ordered Cd₀.₄Zn₀.₆S₀.₄Te₀.₆ (space group R3m) by HSE06 => theoretical VBM–CBM gap 0.95 eV
Si3 Sr2 (space group Cmcm) by PBEsol => average volume per atom 23.8 Å³ per atom
(1 1 0) Ge4 Pd2 Sr3 surface (space group C2/m), 7.8 Å thick film by HISS (remark: doubtful: it includes the strain energy of another functional's geometry) => surface formation energy 0.89 J m⁻²
MoSn3S4Te4 (space group Cm), neutral Mo-on-Te antisite (3-fold site), 24-atom cell, from the pure elements by r²SCAN => formation energy E_f 1.72 eV
(0 1 0) Ba3 Cu2 Pd2 surface (space group C2/m), 8.7 Å thick film by PBEsol => N(E) within ~0.2 eV of E_F 0.552 states/eV per atom
As3 Ca3 Mg6 P2 Sb1 (space group P31m) by r²SCAN => directional harmonic mean hole mass ⟨1/m_h*⟩⁻¹ 0.320 m0, energy of mixing ΔE_mix (reference states: CaMg₂PAs and CaMg₂SbAs, both in space group P3m1) 5.315 meV/atom
Hf5 In2 (space group C2/m) by HSE06 => N(E) within ~0.2 eV of E_F 0.671 states/eV per atom
P1 Ta1 (space group I4₁md), manganese atom occupying a tantalum lattice site, substituted fraction x = 1/18 by r²SCAN => substitution energy 2.03 eV
(1 1 0) Au1 Mo1 Zr2 surface (space group P4/mmm), 7.2 Å thick film by HSE06 => workfunction 4.10 eV
Al1 B1 Ga1 In1 P4 (space group Pm) by LDA => energy of mixing ΔE_mix (reference states: InAl₂BP₄ and InGa₂BP₄, both in space group Amm2) 0.046 meV/atom
(112̄0) Ga1 Ti1 Zn1 surface (space group P6₃/mmc), 6.3 Å thick film by PBEsol => N(E) within ~0.2 eV of E_F 0.917 states/eV per atom
Ag3 Au3 Ca1 La2 (space group P6̄2m) by r2SCAN+D4+SOC => N(E) within ~0.4 eV of E_F 0.597 states/eV per atom
Ta2Al, (101) film, about 10 Å thick, with B for the outermost Al by r²SCAN => N(E) within ~0.2 eV of E_F 0.598 states/eV per atom
Ir1 La1 O5 (space group C2/c) by SevenNet-l3i5 (machine-learned potential) => heat of formation -1.52 eV/atom
Nb5 Te1 (space group C2/m), selenium atom occupying a tellurium lattice site, substituted fraction x = 1/4 by PBEsol => N(E) within ~0.4 eV of E_F 0.805 states/eV per atom
SrCuP (space group P63/mmc), Sn substituting for P, 1 in 8 by PBEsol => N(E) within ~0.4 eV of E_F 0.190 states/eV per atom
Al4 Co1 Ir1 Rh1 (space group Amm2) by HSE12s => average volume per atom 13.9 Å³ per atom
ordered Si₂Se₀.₅S₀.₅ (space group P1̄) by r²SCAN (remark: doubtful: it includes the strain energy of another functional's geometry) => energy of mixing ΔE_mix (reference states: Si₂Se and Si₂S, both in space group Cmcm) -2.072 meV/atom
Ga1 In6 N7 (space group I4̄m2) by PET-MAD-S 1.6 (machine-learned potential) => stiffness matrix element C44 87.71 GPa, Poisson's ratio (Voigt–Reuss–Hill average) 0.320, empirically predicted hardness H_V 8.875 GPa
CdAl4P4Se (space group R3m) by r²SCAN => unit cell dimension a 3.924 Å, cell parameter along the c axis 49.14 Å
C2 Hf2 Si1 Zr2 (space group Cmcm) by r²SCAN => mean separation ⟨d⟩ between hafnium and its 2 closest neighbors 2.333 Å
Ca2 Hg2 S7 Zn3 (space group Cm) by PBEsol => directional harmonic mean hole mass ⟨1/m_h*⟩⁻¹ 0.487 m0
ordered CuInS₁.₅Te₀.₅ (space group C2), lead atom occupying a copper lattice site, substituted fraction x = 1/8 by MACE-MPA-0 (machine-learned potential) => substitution energy 0.60 eV
Cd2 Mg3 O7 Zn2 (space group Cm), silver atom occupying a zinc lattice site (site 1 of 2), substituted fraction x = 1/6 by mTASK => total magnetization of the cell 0.999 μB, maximum atom-resolved spin moment 0.352 μB